compound	space group	case	method	remark	result
layered hexagonal (held flat) GaN with Ca on 25% of the cation sites and Ge on 25% of the cation sites	-	stress-free, one quasi-random Ga24Ca12Ge12N48 cell	r2SCAN+rVV10	not checked against measurements	energy relative to the wurtzite-type (B4) structure 340.2 meV per formula unit
PF* dissociation to F* and P* on the Al-terminated Ni<sub>2</sub>Al<sub>3</sub>(10-11) surface	-	-	harmonic transition-state theory on rev-vdW-DF2	this method missed its lab check on barriers	log10 k<sub>fwd</sub> (s⁻¹) at 200 °C 8.6; log10 k<sub>fwd</sub> (s⁻¹) at 300 °C 9.3; log10 k<sub>fwd</sub> (s⁻¹) at 400 °C 9.8; 300 °C reverse rate constant per site at unit coverages, log10(k/s⁻¹) -10.6
Hf1 O4 Zr1	Pc, monoclinic	(Mg<sub>Hf</sub> + H<sub>i</sub>) complex, net spin 1 μB at charge +2 and 0 μB at charge +1, in a metastable form at charge +1	DD-r2SCAN	such values missed their lab check	effective phonon energy at charge +2, +2/+1 configuration coordinate 31 meV; reorganisation energy λ for q = +1, starting at the q = +2 equilibrium geometry 1.42 eV; Huang–Rhys factor in charge state +1, starting from the geometry of charge state +2 37; effective phonon energy at charge +1, +2/+1 configuration coordinate 33 meV; free-to-bound emission linewidth at 0 K (electron capture in charge state +2) 0.56 eV
MgO	Fm-3m	Ga on Mg's site next to Ga on Mg's site, charge +1, spin 1/2, about C2v symmetry, nucleus: Mg with 6 O at 2.05 to 2.13 Å, 4.32 Å from the atom with the most spin, mean of 2 alike	PBEsol on HSE06 geometries	this charge is never the stable one; the isotropic part lacks core polarization	²⁵Mg isotropic hyperfine coupling constant -8.27 MHz; anisotropic ²⁵Mg hyperfine coupling constant b (A∥ = a + 2b) -0.24 MHz
SiO<sub>2</sub> film on the Si(001) substrate in model 3	-	O atom (bonded to 2 Si at 1.62 to 1.63 Å with an angle of 146°; 2.3 Å from the defect's centre; 4.5 Å into the amorphous SiO2 from the interface) at an O vacancy (charge 0; 5.6 Å into the amorphous SiO2 from the interface) in a stack	PBEsol ΔSCF on HSE06 geometries	atoms' shifts narrowly missed their lab check; one small model of the interface	E<sub>B</sub>(O 1s, with defect) − E<sub>B</sub>(O 1s, same atom without defect) -0.09 eV; initial-state contribution to the O 1s core-level shift relative to the same atom without the defect 0.16 eV; contribution of final-state screening to the oxygen 1s XPS shift compared with the same atom without the defect -0.25 eV
bond scission in SiClI<sub>3</sub>* yielding SiI<sub>3</sub>* + Cl* on hexagonal MoSi<sub>2</sub>(10-11) terminated by Si atoms	-	-	optB88-vdW//rev-vdW-DF2	not checked against measurements; the surface itself rearranges; an adsorbate has partly split	ΔE of reaction with adsorbates at infinite separation -1.27 eV
amorphous In-Ga-Zn oxide (In:Ga:Zn = 2:1:1)	-	O atom (bonded to 1 In, 1 Ga and 1 Zn; to 2 In, 1 Ga and 1 Zn without the defect; 3.31 Å from the defect) at an O vacancy (charge 0; the missing O was bonded to 2 In, 1 Ga and 1 Zn; nearest metals Ga at 2.2 Å, Zn at 2.2 Å, In at 2.3 Å, In at 2.6 Å and In at 3.0 Å)	DFT-r2SCAN	such values missed their lab check; a learned potential made the glass; includes a lasting rearrangement of the glass	¹⁷O C_Q 5.41 MHz; asymmetry parameter η of the electric field gradient tensor 0.25
cyclo[CH(SiCl)CHCHCHCH] adsorbed on Si-terminated Mo5Si3(110)	-	-	optB88-vdW//rev-vdW-DF2	the same calculation in rev-vdW-DF2 missed its lab check	E<sub>form</sub> using HCl, SiH<sub>4</sub>, CH<sub>4</sub> and H<sub>2</sub> gases as references 3.37 eV
clean (001) surface of monoclinic HfO<sub>2</sub>	-	ordered monolayer of the carboxylic acid C12H22O2 (R-COOH → RCOO* + H*, R = undec-10-enyl, H* on a surface anion), 2.53 molecules per nm², 2 per cell	rev-vdW-DF2	this kind of calculation missed its lab check; such changes were mostly too negative; the surface may rebuild to a lower form; includes a rearrangement of the surface	coating-induced work function change Δφ from the vacuum level shift under flat-band conditions -1.48 eV
the aqueous cleavage of the Si-Si bond of SiF3-SiH3 (a cluster model of silicon) by HF2⁻ with NH4⁺	-	3 further explicit waters, etchant at 1 mol/L, its parts already together, associative path	PBE0-D3(BJ)/SMD//B3LYP-D4	this method missed its lab check	overall free-energy barrier ΔG‡ (25 °C, largest climb from the reactants or any earlier minimum) 66.2 kJ mol⁻¹; base-10 logarithm of the per-bond Eyring rate in s⁻¹ at 25 °C and a pre-associated etchant concentration of 1 mol L⁻¹ 1.2
Hf	P63/mmc	Na migration by the vacancy mechanism, on Hf's site, paired with a vacancy of Hf	RPBE on r2SCAN geometries	not checked against measurements	activation energy for migration in three dimensions 1.02 eV; energy of the highest solute–vacancy exchange transition state above the lowest-energy solute–vacancy pair 0.40 eV; E<sub>b</sub>(solute–vacancy), with E<sub>b</sub> > 0 for attraction 0.19 eV
structurally amorphous Ru<sub>65</sub>Zr<sub>35</sub>	-	melt-quenched	DFT-PBEsol	a learned potential made the glass	density (ρ) 9.87 g/cm3
O-deficient, Er-doped monoclinic ZrO<sub>2</sub> (P21/c), 6.25% of cation sites holding Er and 1.56% of O sites empty for charge neutrality	-	clamped to the polar phase's (001) plane at 0% biaxial strain, in its own lowest orientation, one quasi-random Zr30Er2O63 cell	HSE06 on r2SCAN+rVV10 geometries	not checked against measurements; 4f levels left out	highest occupied level relative to that of the polar Pca2_1 film, aligned at the anions -0.09 eV; ΔE<sub>C</sub> relative to the polar Pca21 film (aligned at the anions) 0.23 eV
dissociation of adsorbed Si<sub>2</sub>H<sub>6</sub> into adsorbed SiH<sub>3</sub>SiH<sub>2</sub> and H on F-precovered Rh(111) (11.9 F atoms per nm²)	-	1.01 nm² cell	harmonic transition-state theory on rev-vdW-DF2	this method missed its lab check on clean surfaces' barriers; an adsorbed state may be short-lived; it may split as it lands; the saddle has no imaginary mode on a rigid slab; may be too fast, as any rise to the separated fragments isn't counted; a reactant or product has no intact minimum	log10 k<sub>fwd</sub> (s⁻¹) at 200 °C 11.6; log10 k<sub>fwd</sub> (s⁻¹) at 300 °C 11.8; log10 k<sub>fwd</sub> (s⁻¹) at 400 °C 11.9
otherwise hydrogen-covered silicon (110) face	-	band of the Si-H stretch of SiH bonded to three Si (one mode per cell) at the reacting site after the step Si2H6(g) → SiH3* + SiH3* (at two bonded surface atoms (bare Si and bare Ge)), 1.3 nm² cell	r2SCAN+rVV10	the product may have lower forms	⟨d⟩ of the stretching bonds 1.491 angstrom; Cartesian spring constant between the bonded atoms along the internuclear axis 16.1 eV/Å²
orthorhombic Ir1 Si1	Pnma, orthorhombic	unsupported (100) film with a thickness of 1.94 nm, made, 21 atomic layers, both faces Si-terminated and cut 1.00 Å above the next Ir layer, 300 K, current along [010]	PBEsol on rescaled r2SCAN geometries	not checked against measurements	width-normalised ballistic conductance for a chemical potential shift of -0.2 eV 15.6 G₀/nm; width-normalised ballistic conductance for a chemical potential shift of -0.1 eV 16.8 G₀/nm; width-normalised ballistic conductance for a chemical potential shift of +0.1 eV 15.6 G₀/nm; width-normalised ballistic conductance for a chemical potential shift of +0.2 eV 14.3 G₀/nm
amorphous In-Ga-Zn-O (In:Ga:Zn = 2:1:3)	-	In atom (neighbours O at 2.18, 2.22, 2.22, 2.25 and 2.44 Å; H at 1.79 Å; nearest metal Zn at 3.00 Å; 1.79 Å from the defect) at an O vacancy holding one H (charge -1; as H on metal; the missing O was bonded to 3 In; nearest metals In at 2.1 Å, In at 2.6 Å, In at 2.6 Å, Ga at 2.6 Å and Ga at 3.1 Å)	HSE06 ΔSCF on r2SCAN geometries	not checked against measurements; a learned potential made the glass; the structure isn't a minimum in HSE06; it may ionize in a larger cell; metals trap two of the electrons, and in HSE06 such forms are almost never as stable as charge +1; without the cell's charged background, about 0.2 eV higher per unit of positive charge	In 3d XPS binding energy shift vs. the mean over In atoms in the defect-free film 0.06 eV
Hf in place of one Mo atom in the top plane of the Mo(111) surface	-	-	rev-vdW-DF2	-	vertical position of Hf above the clean surface's outermost atoms 0.27 angstrom; Hf displacement from the ideal lattice site 0.27 angstrom; distance between Hf and the closest Mo atom 2.73 angstrom; net Bader charge of Hf 0.80 e; maximum host-atom displacement 0.05 angstrom
amorphous In-Ga-Zn-O (In:Ga:Zn = 4:1:1)	-	In atom (neighbours O at 2.13, 2.13, 2.18, 2.21 and 2.23 Å; H at 1.86 Å; nearest metal Ga at 3.13 Å; 1.86 Å from the defect) at an O vacancy with one H 4.1 Å away (charge -1; as H on metal; the missing O was bonded to 3 In and 1 Ga; the metals nearest to the vacant site are In at 1.6 Å, In at 1.7 Å, In at 2.5 Å, In at 3.3 Å and In at 3.4 Å)	HSE06 on r2SCAN geometries	such values missed their lab check, which had only other elements; a learned potential made the glass; it may ionize in a larger cell; metals trap two of the electrons, and in HSE06 such forms are almost never as stable as charge +1; the sign means little, as η is near 1	¹¹⁵In quadrupole coupling C_Q (eQV_zz/h) -117 MHz; asymmetry parameter η of the electric field gradient tensor 0.96
amorphous In-Ga-Zn-O (In:Ga:Zn = 1:4:1)	-	O atom (bonded to 3 Ga; 2.84 Å from the defect) at interstitial H (charge +1; as a hydroxyl; nearest metals Ga at 2.4 Å, Zn at 2.5 Å, In at 2.6 Å, In at 2.8 Å and Zn at 3.4 Å)	DFT-r2SCAN	not checked against measurements; a learned potential made the glass; without the cell's charged background, about 0.2 eV higher per unit of positive charge; with the core hole its sign may differ	initial-state O 1s binding energy relative to the average for oxygen in the defect-free film 0.26 eV; defect-induced initial-state shift in the O 1s binding energy of the same atom 0.13 eV
(101) surface of α-cristobalite SiO<sub>2</sub> with 4.9 Q³ silanols/nm²	-	band of the bend of OH bonded to Si (the lower in wavenumber of 2 such; 2 modes per cell) at the reacting site before the step Ta-O-H* + HfCl4 → Ta-O-HfCl3* + HCl (earlier: TaCl5 binds at O-H and loses Cl as HCl, then H2O replaces the grafted group's Cl with OH, releasing HCl (four times)), 1.6 nm² cell	DFT-PBEsol	not checked against measurements; rough, from few k-points	total in-plane IR intensity per cell (both components added) 210 km/mol
hydroxylated bixbyite In<sub>2</sub>O<sub>3</sub>(111) with 3.4 bridging OH/nm²	-	reaction O-H* + O-In(acac)2* → (O)2In(acac)* + Hacac (later ligand exchange; following O-H* + In(acac)3 → O-In(acac)2* + Hacac; the grafted In is bonded to one O and one OH of the surface), 1.78 nm² cell	HSE06-D3(BJ)//r2SCAN+rVV10	r2SCAN+rVV10 missed its lab check on barriers; a higher saddle may lie on the way; may be largely strain	energy barrier 2.17 eV; reverse barrier height with respect to the products in their adsorbed state 0.61 eV; overall kinetic barrier for reaction and desorption (largest cumulative climb between any state and a later one) 2.57 eV
amorphous In-Ga-Zn-O (In:Ga:Zn = 3:2:1)	-	O vacancy holding two H (charge 0)	DFT-r2SCAN	not checked against measurements; a learned potential made the glass; with the core hole its sign may differ; some sites include a lasting rearrangement of the glass	initial-state O 1s BE shift (avg. over O within 4 Å of the defect vs. same atoms without it, avg. of 8 sites) 0.04 eV; initial-state ΔE<sub>B</sub>(O 1s) (mean for the defect's O neighbors within 4 Å, referenced to the same atoms in the defect-free cell, lowest of 8 sites) -0.13 eV; maximum over 8 defect sites of the mean initial-state O 1s core-level binding-energy shift of O atoms within 4 Å of the defect, relative to the same atoms without the defect 0.36 eV; 1σ of the initial-state O 1s ΔBE across 8 sites (mean over O within 4 Å of the defect, vs. the same atoms without the defect) 0.15 eV
gaseous Ga(NMe3)	-	name: (trimethylamine)gallium	G0W0@ωB97X-D3(BJ)//ωB97X-D3(BJ)	not checked against measurements	ionization energy of occupied level 7, counted from the highest, degenerate levels grouped 13.9 eV; ionization energy of occupied level 8, counted from the highest, degenerate levels grouped 14.7 eV; ionization energy of occupied level 9, counted from the highest, degenerate levels grouped 16.6 eV; ionization energy of occupied level 10, counted from the highest, degenerate levels grouped 17.0 eV; ionization energy of occupied level 11, counted from the highest, degenerate levels grouped 20.4 eV; ionization energy of occupied level 12, counted from the highest, degenerate levels grouped 23.6 eV